Compound & Symmetry & System & Theory & Remark & Electron affinity [eV] & expt. \\
\hline
CsTlTeSe₂(010) slab & C2/m & 5.4 Å thick film & r2SCAN+rVV10 & - & 2.51 & - \\
KZnSb & P-6m2 & (11-20) surface, 9.0 Å film & hybrid DFT (HSE06) & - & 2.52 & - \\
Mo₄S₅Se₂Te & Pm & isolated sheet, layer number N = 1 & r2SCAN+D3(BJ)-ATM+SOC & doubtful & 3.87 & - \\
Cd₂Zn₃S₃Se₂(100) slab & Imm2 & 6.0 Å thick film & DFT (PBEsol) & - & 3.93 & - \\
CdHgTe₂(110) slab & I4̄2d & 11.5 Å thick film & BLYP & - & 3.85 & - \\
Bi₅SbS₃Te₆ & Cm & isolated sheet, layer number N = 1 & DFT (LDA) & doubtful & 4.66 & - \\
MgPb₂S₂Se(112̄0) slab & P3m1 & 6.1 Å thick film & EV93 & - & 3.20 & - \\
BaWO4 & P21/m & (001) surface, 14.6 Å film & DFT (PBEsol) & - & 3.96 & - \\
RaCa₂Sb₂(101̄1) slab & P3̄m1 & 11.9 Å thick film & N12 & - & 1.95 & - \\
InTe & - & neutral Te vacancy in a sheet, 36-site supercell & SCAN & - & 4.67 & - \\
SrPtPoO₆(112̄0) slab & P312 & 8.1 Å thick film & r2SCAN+D3(BJ) & - & 5.65 & - \\
AlAsSiS & P3m1 & sheet, 3 layers & r2SCAN+D3(BJ) & doubtful & 5.28 & - \\
W2SeTe3 & Cm & sheet, 3 layers & rVV10 & doubtful & 3.69 & - \\
K2CuO2 & - & (110) film, about 11 Å thick (on the ordered crystal's own axes) & hybrid DFT (HSE06) & doubtful & 3.02 & - \\
Li₆S₂Se(101) slab & I4/mmm & 15.8 Å thick film & DFT (r2SCAN) & - & 1.47 & - \\
Mg₂Al₂Se₃Te₂ & P3̄m1 & isolated sheet, layer number N = 1 & HISS & - & 2.75 & - \\
K₂IrCl₂Br₄(001) slab & C2/m & 11.7 Å thick film & MGGAC & - & 6.25 & - \\
Y2OS2 & P21/c & (001) surface, 10.1 Å film & HSE03 & - & 3.19 & - \\
BiF₂Cl(001) slab & Cmcm & 3.6 Å thick film & DFT (PBEsol) & - & 5.04 & - \\
InBN2 & I-42d & (110) surface, 4.8 Å film & DFT (LDA) & - & 4.49 & - \\
SrTiO₃(101̄1) slab & R3̄ & 8.9 Å thick film & hybrid DFT (HSE06) & - & 0.87 & SrTiO3 (Pm-3m): electron affinity 3.9 eV \\
CsNaTe(100) slab & P4/nmm & 13.1 Å thick film & DFT (r2SCAN) & - & 1.65 & - \\
SnS(001) slab & P4/nmm & 5.7 Å thick film & DFT (PBEsol) & - & 3.21 & SnS (Pnma): electron affinity 3.65 eV (single crystal, 300 K, XPS and IPES) \\
NaAlP₂Se₆ & C2 & isolated sheet, layer number N = 1 & HSE12 & - & 3.43 & - \\